Simulation summary

Formula & Symmetry & Functional & Remark & Mean electron effective mass [electron masses] \\
\hline
calcium pyrovanadate (Ca2V2O7) & C2/m & r2SCAN & doubtful & 2.10 \\
SrCaAlNbO6 & F-43m & PBEsol & - & 0.82 \\
BaAgBiSe3 & P21/m & PBEsol & - & 0.27 \\
Li3Lu2ScPt3Si3 & Imm2 & r2SCAN+SOC & doubtful & 0.50 \\
Ag2ZnSiSeS3 & P1 & LDA & - & 0.16 \\
Cu2Al2SeSTe2 & C2 & LDA & - & 0.16 \\
Pb4S2SeTe & Cm & r2SCAN & doubtful & 0.16 \\
Hg3NBr3 & Pm & SOGGA & - & 0.17 \\
Rb2LaBiTe4 & P2/m & vdW-DF2 & - & 0.22 \\
Rb2SnHg2Te4 & C2/m & r2SCAN & - & 0.30 \\
CuInCl4 & I-4 & HSE06 & doubtful: it relaxed to a cell whose proportions differ from the given one's by over 8% & 0.56 \\
CdMg2S2O & Cm & LDA & - & 0.18 \\
LaAgSeS & P3m1 & r2SCAN & - & 0.49 \\
RbLiCdS2 & I-4m2 & PBEsol & - & 0.24 \\
Na3LiCl4 & Imm2 & r2SCAN & - & 0.48 \\
BaCdH2O2At2 & Cm & r2SCAN & - & 0.32 \\